DFT results

formula, symmetry, system, functional, remark, result
PtTe, P63/mmc, -, DFT-PBEsol, -, softest optical mode frequency at q = 0 (negative if unstable) 40.12 cm⁻¹
B2 MnPd, -, strained +1.8% in shear between [110] and [001], DFT-PBEsol, not the ground state, softest optical mode frequency at q = 0 (negative if unstable) 202.1 cm⁻¹
CaGa2Pt2Sc, No. 164, -, PET-MAD-S 1.6 (machine-learned potential), -, softest optical mode frequency at q = 0 (negative if unstable) 66.89 cm⁻¹
S4Se4TaTi3, No. 156, -, r2SCAN+D3(BJ), -, softest optical mode frequency at q = 0 (negative if unstable) 14.24 cm⁻¹
AuGa2La, No. 166, +3% (0001) biaxial strain, DFT (r2SCAN), -, softest optical mode frequency at q = 0 (negative if unstable) 69.11 cm⁻¹
CsS2Sc, No. 194, -, HISS, -, softest optical mode frequency at q = 0 (negative if unstable) 49.60 cm⁻¹
AgRh5, No. 123, under 4 GPa pressure, DFT-PBEsol, -, softest optical mode frequency at q = 0 (negative if unstable) 88.36 cm⁻¹
Fe4ScTi, No. 216, -, DFT-PBEsol, doubtful, softest optical mode frequency at q = 0 (negative if unstable) 191.6 cm⁻¹
CuSiSr2, No. 38, -, DFT-PBEsol, -, softest optical mode frequency at q = 0 (negative if unstable) 73.46 cm⁻¹; electron-phonon coupling strength λ 0.326; electron mean free path (EMFP) at 300 K 5.877 nm
BaCa4Cd, No. 123, +1.5% (001) biaxial strain, hybrid DFT (HSE06), -, softest optical mode frequency at q = 0 (negative if unstable) 40.91 cm⁻¹
AuCa2Ga3, No. 8, "-2.4% [001] uniaxial strain, lateral dimensions fixed", MACE-MPA-0 (machine-learned potential), -, softest optical mode frequency at q = 0 (negative if unstable) 60.27 cm⁻¹
BaS3 (barium trisulfide), No. 41, "+2.4% [010] uniaxial strain, lateral dimensions fixed", DFT-PBEsol, -, softest optical mode frequency at q = 0 (negative if unstable) 46.31 cm⁻¹